Q: What does revTPSS give for TiRuRhIn (#216)?
A: The formation enthalpy is -0.59 eV per atom.